Calculated properties

the sublimation Zr2(acac)2(OiPr)6(s) → Zr2(acac)2(OiPr)6(g), molecular crystal, space group P-1, 1 formula unit per primitive cell | PBE0-D4//rev-vdW-DF2 (remark: the same calculation in rev-vdW-DF2 missed its lab check on differences between like compounds; the volume may be wrong, to judge by measurements) | magnitude of the static lattice energy (vibrations neglected) 134.6 kJ/mol | molar sublimation enthalpy Δ_subH_m(298 K) 132.9 kJ/mol | DFT-D4 dispersion term in the electronic sublimation energy 168.6 kJ/mol
solid-phase Co3(CO)9Se, molecular solid, P-1, 2 f.u. per primitive cell | PBE0-D4//rev-vdW-DF2 (remark: the same calculation in rev-vdW-DF2 missed its lab check on differences between like compounds) | magnitude of the static lattice energy (vibrations neglected) 102.6 kJ/mol | ΔH_sub(298 K) estimated as ΔE_static − 2RT 97.7 kJ/mol | DFT-D4 dispersion term in the electronic sublimation energy 117.9 kJ/mol
sublimation 1/2 Fe2(C4H14NSi2)4(s) → FeC8H28N2Si4(g) (C4H14NSi2 has SMILES C[SiH](C)[N-][SiH](C)C), 1 formula unit per primitive cell of the P-1 molecular crystal | PBE0-D4//rev-vdW-DF2 (remark: the same calculation in rev-vdW-DF2 missed its lab check on differences between like compounds; the crystal's bond lengths may be wrong, to judge by measurements) | magnitude of the static lattice energy (vibrations neglected) 171.1 kJ/mol | ΔH_sub(298 K) estimated as ΔE_static − 2RT 166.1 kJ/mol
the sublimation 1/2 Ir2(C3H3N2)2(CO)4(s) → IrC5H3N2O2(g) (C3H3N2 has SMILES c1cn[n-]c1), molecular crystal, space group Pnma, 4 formula units per primitive cell, hypothetical packing copied from the Rh analogue | rev-vdW-DF2 (remark: this method missed its lab check on differences between like compounds; this functional's sublimation energies depend on the pseudopotentials) | magnitude of the static lattice energy (vibrations neglected) 194.4 kJ/mol | ΔH_sub(298 K) estimated as ΔE_static − 2RT 189.4 kJ/mol
solid Rh(nbd)(C5H5), disordered molecular solid treated as ordered, C2/c symmetry, primitive cell of 8 formula units, packing assumed from the corresponding cobalt compound | r2SCAN+rVV10//rev-vdW-DF2 (remark: the same calculation in rev-vdW-DF2 missed its lab check on differences between like compounds) | magnitude of the static lattice energy (vibrations neglected) 98.6 kJ/mol | ΔH_sub(298 K) estimated as ΔE_static − 2RT 93.6 kJ/mol
solid Al(C9H22N3Si)(Me)2 (C9H22N3Si has SMILES [CH2-][Si](C)(C)C1N(C)CN(C)CN1C), molecular solid, P21/c, 4 f.u. per primitive cell | r2SCAN-D4//rev-vdW-DF2 (remark: the same calculation in rev-vdW-DF2 missed its lab check on differences between like compounds) | magnitude of the static lattice energy (vibrations neglected) 103.9 kJ/mol | ΔH_sub(298 K) estimated as ΔE_static − 2RT 99.0 kJ/mol | DFT-D4 dispersion term in the electronic sublimation energy 62.9 kJ/mol
solid Co(C6H10O)(C5H5) (C6H10O has SMILES C=CCOCC=C), molecular crystal, space group P21/c, 4 formula units per primitive cell | r2SCAN-D4//rev-vdW-DF2 (remark: the same calculation in rev-vdW-DF2 missed its lab check on differences between like compounds) | magnitude of the static lattice energy (vibrations neglected) 93.2 kJ/mol | ΔH_sub(298 K) estimated as ΔE_static − 2RT 88.3 kJ/mol | DFT-D4 dispersion term in the electronic sublimation energy 54.7 kJ/mol
sublimation Zn4(C5H9O)4(Et)4(s) → Zn4(C5H9O)4(Et)4(g) (C5H9O has SMILES [O-]C1CCCC1), molecular solid, SG P21, 2 f.u./primitive cell | r2SCAN+rVV10//rev-vdW-DF2 (remark: the same calculation in rev-vdW-DF2 missed its lab check on differences between like compounds) | magnitude of the static lattice energy (vibrations neglected) 191.4 kJ/mol | ΔH_sub(298 K) estimated as ΔE_static − 2RT 186.4 kJ/mol
solid Zr(C5H15N2Si)3Cl (C5H15N2Si has SMILES CN(C)[N-][Si](C)(C)C), molecular crystal, space group P21/c, 4 formula units per primitive cell | r2SCAN-D4//rev-vdW-DF2 (remark: the same calculation in rev-vdW-DF2 missed its lab check on differences between like compounds) | magnitude of the static lattice energy (vibrations neglected) 122.2 kJ/mol | ΔH_sub(298 K) estimated as ΔE_static − 2RT 117.2 kJ/mol | DFT-D4 dispersion term in the electronic sublimation energy 80.9 kJ/mol
the sublimation 1/2 Ag2(thd)2(PEt3)2(s) → AgC17H34O2P(g), molecular crystal, space group P-1, 2 formula units per primitive cell | PBE0-D4//rev-vdW-DF2 (remark: the same calculation in rev-vdW-DF2 missed its lab check on differences between like compounds) | magnitude of the static lattice energy (vibrations neglected) 133.9 kJ/mol | ΔH_sub(298 K) estimated as ΔE_static − 2RT 128.9 kJ/mol
solid B3N3H3Br3 (SMILES BrB1NB(Br)NB(Br)N1), molecular solid, space group: Pnma, formula units per primitive cell: 4 | r2SCAN+rVV10//rev-vdW-DF2 (remark: the same calculation in rev-vdW-DF2 missed its lab check on differences between like compounds) | magnitude of the static lattice energy (vibrations neglected) 93.8 kJ/mol | molar sublimation enthalpy Δ_subH_m(298 K) 90.2 kJ/mol
sublimation 1/2 Cu2(iPr-amd)2(s) → CuC8H17N2(g), molecular solid, C2/c, 4 f.u. per primitive cell | r2SCAN-D4//rev-vdW-DF2 (remark: the same calculation in rev-vdW-DF2 missed its lab check on differences between like compounds) | magnitude of the static lattice energy (vibrations neglected) 301.7 kJ/mol | molar sublimation enthalpy Δ_subH_m(298 K) 293.9 kJ/mol
direct conversion of solid Mo2O2Cl8 into Mo2O2Cl8 vapor, 1 formula unit per primitive cell of the P-1 molecular crystal | PBE0-D4//rev-vdW-DF2 (remark: the same calculation in rev-vdW-DF2 missed its lab check on differences between like compounds) | magnitude of the static lattice energy (vibrations neglected) 108.3 kJ/mol | molar sublimation enthalpy Δ_subH_m(298 K) 103.3 kJ/mol | DFT-D4 dispersion term in the electronic sublimation energy 133.8 kJ/mol
solid Ga2(C11H24Te2)Cl6 (C11H24Te2 has SMILES CC(C)(C)[Te]CCC[Te]C(C)(C)C), molecular crystal, space group P-1, 2 formula units per primitive cell | r2SCAN+rVV10//rev-vdW-DF2 (remark: the same calculation in rev-vdW-DF2 missed its lab check on differences between like compounds) | magnitude of the static lattice energy (vibrations neglected) 199.0 kJ/mol | molar sublimation enthalpy Δ_subH_m(298 K) 193.5 kJ/mol
the sublimation InBr3(s) → InBr3(g), layered structure, space group C2/m, 2 formula units per primitive cell | PBE0-D4//rev-vdW-DF2 (remark: the same calculation in rev-vdW-DF2 missed its lab check on differences between like compounds; the volume may be wrong, to judge by measurements) | magnitude of the static lattice energy (vibrations neglected) 150.1 kJ/mol | molar sublimation enthalpy Δ_subH_m(298 K) 145.2 kJ/mol | DFT-D4 dispersion term in the electronic sublimation energy 82.9 kJ/mol
solid C2H4Cl6Ge2 (SMILES [Cl][Ge]([Cl])([Cl])[CH2][CH2][Ge]([Cl])([Cl])[Cl]), molecular solid, space group: P21/c, formula units per primitive cell: 2, packing: hypothetical, from the Si analog | r2SCAN-D4//rev-vdW-DF2 (remark: the same calculation in rev-vdW-DF2 missed its lab check on differences between like compounds) | magnitude of the static lattice energy (vibrations neglected) 82.1 kJ/mol | molar sublimation enthalpy Δ_subH_m(298 K) 77.6 kJ/mol | DFT-D4 dispersion term in the electronic sublimation energy 52.6 kJ/mol
solid Ru(C6H4N)(C5H5) (C6H4N has SMILES [N-]=C=C1C=CC=C1), molecular crystal, space group P212121, 4 formula units per primitive cell, hypothetical packing copied from the Fe analogue | r2SCAN-D4//rev-vdW-DF2 (remark: the same calculation in rev-vdW-DF2 missed its lab check on differences between like compounds) | magnitude of the static lattice energy (vibrations neglected) 98.0 kJ/mol | molar sublimation enthalpy Δ_subH_m(298 K) 92.1 kJ/mol | DFT-D4 dispersion term in the electronic sublimation energy 52.1 kJ/mol
solid C14H36N8Si (SMILES CN(C)C(=N[Si](N=C(N(C)C)N(C)C)(N(C)C)N(C)C)N(C)C), molecular solid, space group: P21/c, formula units per primitive cell: 4, packing: hypothetical, from the Ge analog | r2SCAN+rVV10//rev-vdW-DF2 (remark: the same calculation in rev-vdW-DF2 missed its lab check on differences between like compounds) | magnitude of the static lattice energy (vibrations neglected) 140.0 kJ/mol | ΔH_sub(298 K) estimated as ΔE_static − 2RT 135.1 kJ/mol
solid Ti(C16H34N2O2)(OiPr)2 (C16H34N2O2 has SMILES CN(CCN(C)CC([O-])C(C)(C)C)CC([O-])C(C)(C)C), molecular crystal, space group P-1, 2 formula units per primitive cell | rev-vdW-DF2 (remark: this method missed its lab check on differences between like compounds; this functional's sublimation energies depend on the pseudopotentials) | magnitude of the static lattice energy (vibrations neglected) 138.2 kJ/mol | ΔH_sub(298 K) estimated as ΔE_static − 2RT 133.2 kJ/mol | negative of the intermolecular contribution to the lattice energy (−U_inter) 143.9 kJ/mol | molecular relaxation energy (gas-phase minimum minus isolated molecule at its crystal geometry) -5.7 kJ/mol
the sublimation 1/2 Al2(C12H27O4Si)2(Me)4(s) → AlC14H33O4Si(g) (C12H27O4Si has SMILES CC(C)(C)O[Si]([O-])(OC(C)(C)C)OC(C)(C)C), molecular crystal, space group Pnn2, 2 formula units per primitive cell | r2SCAN-D4//rev-vdW-DF2 (remark: the same calculation in rev-vdW-DF2 missed its lab check on differences between like compounds) | magnitude of the static lattice energy (vibrations neglected) 152.9 kJ/mol | ΔH_sub(298 K) estimated as ΔE_static − 2RT 148.0 kJ/mol
solid Co(C8H5F3NO)3 (C8H5F3NO has SMILES [O-]C(=Cc1ccccn1)C(F)(F)F), molecular solid, P21/c, 4 f.u. per primitive cell | PBE0-D4//rev-vdW-DF2 (remark: the same calculation in rev-vdW-DF2 missed its lab check on differences between like compounds) | magnitude of the static lattice energy (vibrations neglected) 150.8 kJ/mol | ΔH_sub(298 K) estimated as ΔE_static − 2RT 145.9 kJ/mol | DFT-D4 dispersion term in the electronic sublimation energy 155.1 kJ/mol
direct conversion of solid Nb4Cl16F4 into Nb4Cl16F4 vapor, 1 formula unit per primitive cell of the P-1 molecular crystal | rev-vdW-DF2 (remark: this method missed its lab check on differences between like compounds; this functional's sublimation energies depend on the pseudopotentials) | magnitude of the static lattice energy (vibrations neglected) 159.0 kJ/mol | molar sublimation enthalpy Δ_subH_m(298 K) 154.1 kJ/mol | negative of the intermolecular contribution to the lattice energy (−U_inter) 160.3 kJ/mol | molecular relaxation energy (gas-phase minimum minus isolated molecule at its crystal geometry) -1.2 kJ/mol
solid Sc(iPr-guan)3, molecular crystal, space group P-1, 2 formula units per primitive cell | r2SCAN+rVV10//rev-vdW-DF2 (remark: the same calculation in rev-vdW-DF2 missed its lab check on differences between like compounds) | magnitude of the static lattice energy (vibrations neglected) 158.8 kJ/mol | molar sublimation enthalpy Δ_subH_m(298 K) 155.5 kJ/mol
solid Ru(C5H4I)(C5H5) (C5H4I has SMILES Ic1cc[cH-]c1), molecular crystal, space group Pc, 4 formula units per primitive cell, hypothetical packing copied from the Fe analogue | r2SCAN-D4//rev-vdW-DF2 (remark: the same calculation in rev-vdW-DF2 missed its lab check on differences between like compounds) | magnitude of the static lattice energy (vibrations neglected) 87.2 kJ/mol | ΔH_sub(298 K) estimated as ΔE_static − 2RT 82.2 kJ/mol | DFT-D4 dispersion term in the electronic sublimation energy 54.6 kJ/mol
solid-phase Mn(CO)4(NO), molecular solid, C2/c, 2 f.u. per primitive cell | PBE0-D4//rev-vdW-DF2 (remark: the same calculation in rev-vdW-DF2 missed its lab check on differences between like compounds; the crystal's bond lengths may be wrong, to judge by measurements) | magnitude of the static lattice energy (vibrations neglected) 61.8 kJ/mol | molar sublimation enthalpy Δ_subH_m(298 K) 57.0 kJ/mol | DFT-D4 dispersion term in the electronic sublimation energy 66.3 kJ/mol
sublimation Ga2(C8H15N2)2(Et)4(s) → Ga2(C8H15N2)2(Et)4(g) (C8H15N2 has SMILES CCC(C)N=C1CCC[N-]1), molecular solid, space group: P21/c, formula units per primitive cell: 2, packing: hypothetical, from the Al analog | r2SCAN+rVV10//rev-vdW-DF2 (remark: the same calculation in rev-vdW-DF2 missed its lab check on differences between like compounds) | magnitude of the static lattice energy (vibrations neglected) 167.2 kJ/mol | molar sublimation enthalpy Δ_subH_m(298 K) 164.4 kJ/mol
sublimation Hf2(C6H18N4Si)2(NMe2)4(s) → Hf2(C6H18N4Si)2(NMe2)4(g) (C6H18N4Si has SMILES CN(C)[Si]([N-2])(N(C)C)N(C)C), molecular solid, P21/c, 2 f.u. per primitive cell | rev-vdW-DF2 (remark: this method missed its lab check on differences between like compounds; this functional's sublimation energies depend on the pseudopotentials) | magnitude of the static lattice energy (vibrations neglected) 187.4 kJ/mol | molar sublimation enthalpy Δ_subH_m(298 K) 183.9 kJ/mol | negative of the intermolecular contribution to the lattice energy (−U_inter) 196.0 kJ/mol | molecular relaxation energy (gas-phase minimum minus isolated molecule at its crystal geometry) -8.6 kJ/mol
solid Ta(C5H15N2Si)2(C6F5N)Cl (C5H15N2Si has SMILES CN(C)[N-][Si](C)(C)C, C6F5N has SMILES [N-2]c1c(F)c(F)c(F)c(F)c1F), molecular solid, P21/c, 4 f.u. per primitive cell | r2SCAN+rVV10//rev-vdW-DF2 (remark: the same calculation in rev-vdW-DF2 missed its lab check on differences between like compounds) | magnitude of the static lattice energy (vibrations neglected) 156.9 kJ/mol | ΔH_sub(298 K) estimated as ΔE_static − 2RT 152.0 kJ/mol
solid C8H24GeN4O4 (SMILES CN(C)[O][Ge]([O]N(C)C)([O]N(C)C)[O]N(C)C), molecular solid, P-1, 2 f.u. per primitive cell | r2SCAN+rVV10//rev-vdW-DF2 (remark: the same calculation in rev-vdW-DF2 missed its lab check on differences between like compounds) | magnitude of the static lattice energy (vibrations neglected) 119.3 kJ/mol | ΔH_sub(298 K) estimated as ΔE_static − 2RT 114.4 kJ/mol
sublimation Ga2(mmp)2Cl4(s) → Ga2(mmp)2Cl4(g), molecular solid, P21/c, 2 f.u. per primitive cell | PBE0-D4//rev-vdW-DF2 (remark: the same calculation in rev-vdW-DF2 missed its lab check on differences between like compounds) | magnitude of the static lattice energy (vibrations neglected) 134.4 kJ/mol | molar sublimation enthalpy Δ_subH_m(298 K) 129.3 kJ/mol | DFT-D4 dispersion term in the electronic sublimation energy 127.6 kJ/mol
solid Pd(C9H5F5NO)2 (C9H5F5NO has SMILES [O-]C(=Cc1ccccn1)C(F)(F)C(F)(F)F), molecular solid, P21/c, 2 f.u. per primitive cell | rev-vdW-DF2 (remark: this method missed its lab check on differences between like compounds; this functional's sublimation energies depend on the pseudopotentials) | magnitude of the static lattice energy (vibrations neglected) 156.1 kJ/mol | ΔH_sub(298 K) estimated as ΔE_static − 2RT 151.1 kJ/mol | negative of the intermolecular contribution to the lattice energy (−U_inter) 161.6 kJ/mol | molecular relaxation energy (gas-phase minimum minus isolated molecule at its crystal geometry) -5.6 kJ/mol
solid Al(py)Br3, molecular crystal, space group P21/c, 4 formula units per primitive cell | PBE0-D4//rev-vdW-DF2 (remark: the same calculation in rev-vdW-DF2 missed its lab check on differences between like compounds) | magnitude of the static lattice energy (vibrations neglected) 119.4 kJ/mol | ΔH_sub(298 K) estimated as ΔE_static − 2RT 114.4 kJ/mol | DFT-D4 dispersion term in the electronic sublimation energy 92.7 kJ/mol